gaseous AgI, name: silver monoiodide by ωB97X-D3(BJ) => Ag-I distance 2.545 Å